We ran HSE06 on r2SCAN geometries on a Ga atom (neighbours O at 1.81, 1.82, 1.83 and 1.89 Å; nearest metal Ga at 3.14 Å; 2.42 Å from the defect) at interstitial H (charge +1; as a hydroxyl; nearest metals Ga at 2.4 Å, Ga at 2.4 Å, Ga at 2.8 Å, Ga at 3.0 Å and Ga at 3.1 Å) in amorphous oxide of Ga and Zn in the atomic ratio 5:1 (remark: such values missed their lab check; a learned potential made the glass) and found that its ⁷¹Ga quadrupolar coupling constant C_Q is 15.4 MHz and its electric field gradient asymmetry parameter is 0.70.
When a Ga atom (bonded to 4 O; 3.75 Å from the defect) at an O vacancy holding one H (charge +1; as H on metal; the missing O was bonded to 1 In and 2 Ga; nearest metals Ga at 1.6 Å, In at 2.1 Å, Ga at 2.1 Å, In at 3.5 Å and Ga at 3.7 Å) in amorphous In-Ga oxide (In:Ga = 1:1) is calculated with HSE06 on r2SCAN geometries (remark: such values missed their lab check; a learned potential made the glass; the sign means little, as η is near 1), the ⁷¹Ga quadrupolar coupling constant C_Q is 17.8 MHz.
We ran RPBE//rev-vdW-DF2 on the elementary reaction Si2H6* → SiH3SiH2* + H* on the Si-terminated (111) surface of C54-phase TiSi2 at a preadsorbed I coverage of 5.9 nm⁻² (periodic surface cell of 1.36 square nanometres) (remark: the surface itself rearranges; the layer rearranges into a higher form than its reference, and a lower one may exist; the layer has a lower arrangement that the search missed) and found that its reverse reaction barrier with respect to separately adsorbed products is 0.52 eV.
When silicon-site magnesium adjacent to a silicon antisite on the nitrogen site in beta-Si3N4 (lowest-energy configuration for each charge state) is calculated with HSE06 (remark: the supercell may bias an open shell's anisotropy; not checked against measurements), the ΔE_f (q = 0) at a hydrostatic volume change ΔV/V_0 = -1.5% is 158 meV, the ΔE_f (q = 0) at a hydrostatic volume change ΔV/V_0 = +1.5% is -170 meV, the E_form(ε_biax = -2%) − E_form(ε_biax = 0), (001) plane, q = 0 is 626 meV, the E_form(ε_biax = +2%) − E_form(ε_biax = 0), (001) plane, q = 0 is -746 meV, the formation energy at -1% strain under [100] uniaxial stress relative to the unstrained crystal, charge state 0, energetically most favourable orientation is 56 meV and the formation energy at +1% strain under [100] uniaxial stress relative to the unstrained crystal, charge state 0, energetically most favourable orientation is -170 meV.
We ran PBEsol ΔSCF on r2SCAN+rVV10 geometries on a surface N atom (bonded to 5 Ti, and to Zr of the adsorbate; 0.1 Å above the adsorbate-free surface's top heavy atom) beside the adsorbed product of the step Zr(NMe2)4 → Zr(NMe2)3* + NMe2* on TiN(100) (clean surface) (adsorbed at an areal density of 0.86/nm²) (remark: its lab check passed, but had no case like this; the program warned about the relaxation's electronic state; the product may have lower forms) and found that its binding energy of the N 1s photoemission line (zero at the Fermi level, calibrated using one measured line) is 397.64 eV and its N 1s chemical shift referenced to the substrate's own N 1s line is 0.20 eV.
When an O atom (of a hydroxyl; neighbours In at 2.18 Å (which has 6 O), In at 2.19 Å (5 O), In at 2.32 Å (6 O); H at 0.983 Å; 0.98 Å from the defect) at interstitial H (charge +1; as a hydroxyl; nearest metals Zn at 2.3 Å, In at 2.4 Å, In at 2.4 Å, In at 2.6 Å and In at 3.7 Å) in amorphous In-Zn oxide (In:Zn = 5:1) is calculated with r2SCAN with half a core hole (remark: such values missed their lab check; a learned potential made the glass), the O K-edge NEXAFS onset shift referenced to the same atom without the defect is 2.47 eV and the O K-edge XAS centroid shift vs. the same atom in the defect-free structure is 1.73 eV.
When a Ga atom (bonded to 4 O; 3.30 Å from the defect) at interstitial H (charge +1; as a hydroxyl; nearest metals Ga at 2.4 Å, Ga at 2.7 Å, Ga at 3.1 Å, Ga at 3.3 Å and Ga at 3.3 Å) in a-Ga2O3 is calculated with LAK on r2SCAN geometries (remark: such values missed their lab check; a learned potential made the glass), the ⁷¹Ga quadrupolar coupling constant C_Q is 35.7 MHz.
When oxygen-site sulfur adjacent to an oxygen monovacancy in monoclinic HfO2 (charge -1, spin 1/2, on the O site with 3 Hf at a mean 2.08 Å and the O site with 3 Hf at a mean 2.08 Å, about C1 symmetry, nucleus: Hf with 5 O at 2.12 to 2.37 Å and 1 S at 2.37 Å, with the most spin) is calculated with PBEsol on HSE06 geometries (remark: this charge is never the stable one), the atomic spin population (Voronoi partitioning) is 0.326 electrons.
We ran rev-vdW-DF2//r2SCAN+rVV10 on the reaction N-H* + N-Ga(NH2)2* → (N)2Ga(NH2)* + NH3 (condensation; following N-H* + GaMe3 → N-GaMe2* + CH4 and then N-GaMe2* + NH3 → N-GaMe(NH2)* + CH4 and then N-GaMe(NH2)* + NH3 → N-Ga(NH2)2* + CH4; the grafted Ga is bonded to one N and one NH2 of the surface) on AlN(10-10) fully covered by NH2 on the top Al sites and H on the top N sites, one per site (0.93 nm² simulation cell) (remark: not checked against measurements) and found that its reaction energy with products at infinite separation is 1.77 eV, its reaction energy to separated products at the most favourable site found is 1.38 eV, its surface reaction energy excluding product desorption is 0.41 eV and its energy of desorption of the gaseous product is 1.36 eV.
We ran PBEsol on randomly placed Ge atoms on Ta sites in Ta (space group Im-3m, #229) (defect-to-lattice-site ratio 3.0:100) and found that its atomic RMSD from ideal lattice sites is 0.03 Å and its ε₁,max over all cells, relative to the perfect crystal at equal volume, ±2 points is 0.3 %.
When a loss peak (mostly the umbrella of CH3 bonded to C; the lower in wavenumber of 2 such) in the infrared difference spectrum (after less before, reacting groups only, field normal to the surface, 20 cm-1 line width) of the step Et* + H* → C2H6 (earlier: C2H6 dissociates at a bond to H) on uncovered (110) face of molybdenum (slab model with a cell area of 1.1 nm²) is calculated with r2SCAN+rVV10 (remark: not checked against measurements; the product may have lower forms), the magnitude of the negative IR difference peak per cell, as the intensity of one line of equal height is 3.4 km/mol.
We ran TASK on the Ge-Ge + 2H complex at a regular bond near the nitrided GeO2/Ge(001) interface (Ge side of interface 2, d = 1.1 Å) (remark: one site in one model; one charge is only metastable; the same calculation in HSE06 missed its lab check) and found that its Fermi energy relative to the Ge VBM at which charge states +1 and 0 are equally stable is -0.43 eV.
We ran binary-encounter-Bethe (BEB) theory on G0W0 levels//ωB97X-D3(BJ) on gaseous Mg(iPr)2 (name: diisopropylmagnesium) (remark: not checked against measurements) and found that its total ionization cross section at an incident electron energy of 50 eV is 21.6 Å², its total ionization cross section at an incident electron energy of 70 eV is 22.2 Å², its total ionization cross section at an incident electron energy of 100 eV is 21.1 Å², its total ionization cross section at an incident electron energy of 200 eV is 16.2 Å², its total ionization cross section at an incident electron energy of 500 eV is 9.24 Å² and its total ionization cross section at an incident electron energy of 1000 eV is 5.54 Å².
When a substitutional zinc atom adjacent to interstitial silicon in diamond cubic Si (μ_tot(q = +2) = 0 μB, μ_tot(q = +1) = 1 μB) is calculated with DD-r2SCAN (remark: it has rearranged away from the named sites; such barriers missed their lab check, and real ones can be far lower), the classical barrier to hole trapping by the defect in charge state +1, from configuration-coordinate curves is 1.21 eV and the Marcus barrier height for hole trapping at the defect with charge +1 is 1.36 eV.
When titanium-site ruthenium in antiferrodistortive TiSrO3 (μ_tot(q = 0) = 2 μB, μ_tot(q = -1) = 1 μB) is calculated with DD-r2SCAN + one-dimensional multiphonon theory with HSE06 coupling (remark: the carrier changes its orbital on the way; depends on the cell's size; may include a distortion of the host itself; from an extrapolated curve; other routes probably dominate; such values missed their lab check badly, and real capture can be far faster), the hole capture cross section by direct multiphonon emission at room temperature for the defect in charge state -1 is 3e-22 cm².
We ran r2SCAN on r2SCAN+rVV10 geometries on the reaction Ta-N + NH3 → Ta-NH2 + H-N of one molecule with one Ta-N bond in Ta3N5 (amorphous) (2-bond average, typical sites) (remark: barely checked against measurements; a learned potential made the glass; probably about 0.2 eV too low, to judge by coupled cluster on molecules; the search is unsure in glasses with a metal; the molecule may have easier ways to react; at some sites the attacked bond doesn't fully break) and found that its TS energy (relative to the isolated molecule and bare glass) is 2.90 eV.
We ran HSE06 on a substitutional beryllium atom adjacent to an interstitial hydrogen atom in diamond (C) (charge 0, spin 1/2, about Cs symmetry, nucleus: C with 4 C at 1.50 to 1.56 Å, 1.5 Å from the atom with the most spin) (remark: probably depends on the cell's size) and found that its isotropic ¹³C hyperfine coupling constant is -8.33 MHz, its dipolar part of the ¹³C hyperfine interaction, (A∥ − A_iso)/2 is 2.64 MHz, its atomic spin population (Voronoi partitioning) is 0.010 electrons, its site-projected net spin of s character (PAW sphere) is -0.001 electrons and its p-orbital spin population in the atom's PAW sphere is 0.005 electrons.
We ran HSE06 on aluminum-site calcium in alpha-Al2O3 (space group R-3c, #167) (charge +2, spin 3/2, about C3 symmetry, nucleus: Al with 6 O at 1.85 to 1.97 Å, 1.88 Å from the atom with the most spin, mean of 3 alike) (remark: the ground state is unsure) and found that its ²⁷Al nuclear quadrupole coupling constant (NQCC) is -1.14 MHz, its asymmetry parameter η is 0.80, its atomic spin population (Voronoi partitioning) is -0.004 electrons, its site-projected net spin of s character (PAW sphere) is -0.001 electrons, its p-orbital spin population in the atom's PAW sphere is -0.002 electrons and its d-orbital spin population in the atom's PAW sphere is -0.001 electrons.
When a C atom (in C8H23N4Ti; bonded to 3 H and N; one of 6 alike) of reacted Ti(NMe2)4 (split into C8H23N4Ti (on W) and H (on W)) on bare W(110) (coverage 0.88 per nm²) is calculated with r2SCAN ΔSCF on r2SCAN+rVV10 geometries (remark: not checked against measurements; other products may be lower), the initial-state part of the C 1s shift (relative to C bonded to 3 H and N in gaseous Ti(NMe2)4, a mean over 8 such atoms, after adding the adsorbate-free surface's work function) is 2.05 eV.
When an O atom (bonded to 2 In and 2 Zn; 3.85 Å from the defect) at interstitial H (charge -1; as H on metal; nearest metals Zn at 1.6 Å, Zn at 1.9 Å, Zn at 2.7 Å, Ga at 2.9 Å and Zn at 3.3 Å) in amorphous In-Ga-Zn oxide (In:Ga:Zn = 1:3:6) is calculated with HSE06 on r2SCAN geometries (remark: such values missed their lab check; a learned potential made the glass; usually not the lowest form at this charge; includes a lasting rearrangement of the glass; the sign means little, as η is near 1), the ¹⁷O QCC (C_Q) is -1.98 MHz.
We ran DD-PBE0 on HSE06 geometries on gallium-site boron adjacent to gallium-site indium in wurtzite GaN (space group P63mc, #186) (charge +1, spin 1/2, about C1 symmetry, nucleus: N with 3 Ga at 1.93 Å, with the most spin) and found that its ¹⁴N Fermi contact hyperfine constant is 28.6 MHz, its nitrogen-14 anisotropic hyperfine parameter (A∥ − a)/2 is 36.6 MHz, its ¹⁴N quadrupole coupling constant e²qQ/h is 4.36 MHz and its atomic spin population (Voronoi partitioning) is 0.792 electrons.
When the gas-phase dissociative ionization e⁻ + LaEt2(OH) → LaEt2 + OH⁺ + 2 e⁻ is calculated with B2GP-PLYP-D3(BJ)//ωB97X-D3(BJ) (remark: not checked against measurements), the 0 K thermochemical threshold energy is 18.29 eV.
We ran r2SCAN on PBEsol geometries on randomly placed Al atoms on Si sites in CoSi2 (space group Fm-3m) (12.1 per 100 lattice sites, or 18% of the Si sites) and found that its density of states at the Fermi level is 0.47 states/(eV atom).
When one He atom on free-standing monolayer 1H-MoTe2 with one Te vacancy in the upper face is calculated with HSE06-D3(BJ) on r2SCAN+rVV10 geometries (remark: r2SCAN+rVV10 missed its lab check on the few such cases measured; partly strain, at r2SCAN+rVV10's lattice constant), the ΔE_TS for permeation (vs. free gas) is 3.59 eV and the barrier to pass through the sheet from the upper-side physisorption well is 3.62 eV.
We ran rev-vdW-DF2//r2SCAN+rVV10 on adsorption of C2H4 on fluorinated anatase TiO2(101) bearing 5.2 terminal and 5.2 bridging F per nm² (molecular adsorption, coverage 0.86 nm⁻²) (remark: not checked against measurements) and found that its adsorption energy, negative when adsorption is favourable is -0.18 eV.
When an O atom (of a hydroxyl; neighbours In at 2.14 Å (which has 6 O), In at 2.24 Å (6 O); H at 0.982 Å; 0.98 Å from the defect) at interstitial H (charge -1; as a hydroxyl; nearest metals In at 2.6 Å, In at 2.6 Å, In at 2.7 Å, In at 2.7 Å and In at 3.1 Å) in amorphous oxide of In and Ga in the atomic ratio 3:1 is calculated with r2SCAN (remark: such values missed their lab check; a learned potential made the glass; metals trap two of the electrons, and in HSE06 such forms are almost never as stable as charge +1; includes a lasting rearrangement of the glass), the ¹⁷O QCC (C_Q) is 5.93 MHz and the electric field gradient asymmetry parameter is 0.71.
When an O atom (bonded to 2 In and 1 Ga at 1.88 to 2.13 Å) in amorphous oxide of In and Ga in the atomic ratio 2:1 (quenched structure 8, no defects) is calculated with r2SCAN with semicore states (remark: such values missed their lab check; a learned potential made the glass), the ¹⁷O QCC (C_Q) is -3.44 MHz.
When an O atom (bonded to 2 In, 1 Ga and 1 Zn; 2.97 Å from the defect) at an O vacancy (charge +2; the missing O was bonded to 1 In and 2 Ga; nearest metals Ga at 2.2 Å, In at 2.2 Å, Ga at 2.8 Å, Zn at 3.0 Å and In at 3.1 Å) in amorphous In-Ga-Zn oxide (In:Ga:Zn = 2:3:1) is calculated with LAK on r2SCAN geometries (remark: such values missed their lab check; a learned potential made the glass), the ¹⁷O QCC (C_Q) is -3.31 MHz.
When the reactant complex (RC) of the gas-phase OAT reaction MoBr4 + N2O → MoOBr4 + N2 (triplet electronic state) is calculated with ωB97M-V//ωB97X-D3(BJ) (remark: not checked against measurements), the enthalpy relative to the separated reactants at 298 K is -16.1 kJ mol⁻¹.
When CH3CH2I* → C2H5* + I* on Ir(111) precovered with 11.6 F/nm² (periodic surface cell of 1.03 square nanometres) is calculated with harmonic transition-state theory on r2SCAN+rVV10//rev-vdW-DF2 (remark: the same calculation in rev-vdW-DF2 missed its lab check on clean surfaces' barriers; any barrier to entering the layer is left out), the log10 of the reactive sticking coefficient at 300 °C, neglecting site blocking by the layer is 0.0.
When the intermediate in the aqueous oxidation of the Si-H bond of Si(SiH3)(OH)2-H (a cluster model of silicon) by H2SO5 (3 further explicit waters, etchant at 1 mol/L, its parts already together, multistep oxidation; at this point: adduct) is calculated with ωB97M-V/SMD//B3LYP-D4, the Wiberg bond order between the central Si and the leaving H is 0.88, the IAO net charge q(Si) of the central atom is 1.17 e and the leaving-hydrogen IAO charge is -0.17 e.
When CaO (space group Fm-3m, #225) ((001)[110] shear loading, all other σ_ij = 0) is calculated with PBEsol (remark: not checked against measurements), the engineering shear strain γ_m corresponding to the stress maximum is 28 %.